DFT results

gaseous Hf(EtCp), name: (ethylcyclopentadienyl)hafnium | ωB97X-D3(BJ) | E_ZPE: 3.833 eV
one Fe atom on defect-free freestanding single-layer 1T-SnS2 | r2SCAN+rVV10 (remark: not checked against measurements; assumes that the spin changes freely) | penetration barrier through the sheet from the landing site: 2.15 eV
O-deficient site (V_O) with 2 H added, close to the a-Al2O3/a-InGaZn4O7 interface, d_int = 5.2 Å (in a-Al2O3, from interface #1) | HSE06 (remark: one site in one model) | spin-only total magnetic moment of the supercell, charge state 0: 0.00 μB
the reaction IrO(acac)* → IrO* + acac* on Ir(211), acac: acetylacetonate | rev-vdW-DF2 (remark: this method missed its lab check; the barrier may be too low, as DFT didn't follow the whole path) | barrier height from the adsorbed reactant to the transition state: 0.53 eV
single Cs atom on free-standing monolayer 1H-MoS2 with one S of the top layer substituted by O, adatom arriving from the upper side, at its relaxed position | r2SCAN+rVV10 (remark: the spin state depends on the k-mesh) | Hirshfeld spin population of Cs, N↑ − N↓: 0.00 μB | total magnetic moment: 1 μB
the gas-phase dissociative ionization e⁻ + SiCl2(OH)2 → SiCl(OH)2⁺ + Cl + 2 e⁻ | CCSD(T)//ωB97X-D3(BJ) (remark: not checked against measurements) | thermochemical threshold E_th(0 K): 12.06 eV
the gas-phase dissociation HtBu-amd → CH3C(NH)NC(CH3)3 + tBu, parent molecule: N,N'-di-tert-butylacetamidine | PBE0-D3(BJ)//ωB97X-D3(BJ) (remark: not checked against measurements) | bond dissociation energy at 0 K: 3.10 eV
4H-SiC (P63mc), Cr on Si's site, 4H polytype, hexagonal (h) Si site, neutral, 2 unpaired electrons, averaged over directions | HSE06 (partly with r2SCAN force constants) + T-matrix and Boltzmann transport (remark: the same calculation in r2SCAN missed its lab check; leaves out scattering by the defect's spin or reorientation; from a small supercell, whose images affect the defect strongly) | defect concentration for a 10% reduction in lattice thermal conductivity at 300 K: 7.3e+18 cm^-3 | defect concentration for a 50% reduction in lattice thermal conductivity at 300 K: 1.5e+20 cm^-3
(11-20) face of alpha-AlF3, reaction AlH2* + F* → Al vacancy + AlH2F(g) at a top Al atom (originally bonded to 5 F), surface unit cell of 1.39 nm² | rev-vdW-DF2//r2SCAN+rVV10 (remark: not checked against measurements) | energy cost of releasing the etch product from the surface into the gas phase: 3.02 eV
Co replacing Zn at the 180° (21-30) DW in wurtzite-phase ZnO, IDB* model, kink interval 2½ cells, step mechanism: kink motion, charge: 0, wall area per defect: 89 Å² | LDA on r2SCAN+rVV10 geometries (remark: not checked against measurements) | E_b of the pristine domain wall (same wall area): 0.524 eV
O-doped Σ5 (001) twist grain boundary of fcc Rh, solute in place of Rh, solute density per area 1.38 nm⁻² | LAK + Landauer transport (remark: the same calculation in r2SCAN missed its lab check on pure metals' clean boundaries; the solute changed the boundary's structure; may not be converged) | RA_doped − RA_clean: 0.050 fΩ m² | specific resistance: 0.426 fΩ m² | average reflection probability R: 50.5 % | Landauer conductance per unit cross-sectional area: 1.187 ×10¹⁵ S/m²
w-CoO(0001) with a bridging OH density of 5.7 × 10¹⁴ cm⁻² (Co native oxide model), reaction Ru(tmm)(CO)3 → C7H5O3Ru* + H* (by C-H scission, and then H2O leaves to the gas, taking the surface's OH with it; Ru(tmm)(CO)3 = tricarbonyl(trimethylenemethane)ruthenium), at a gas pressure of 10 Pa, in a 1.40 nm² simulation cell | transition-state theory on HSE06-D3(BJ)//r2SCAN+rVV10 (remark: r2SCAN+rVV10 missed its lab check on sticking probabilities; a lower path may exist; with estimated vibrations) | Arrhenius activation energy of the reaction from the adsorbed state at 250 °C: 0.85 eV | log10 of the first-order rate constant for reaction of the adsorbed species, in s⁻¹, at 250 °C: 4.2 | common logarithm of the rate coefficient for the reverse process (per second) at 250 °C: 8.6 | log10 of the reactive uptake coefficient at 250 °C: -12.1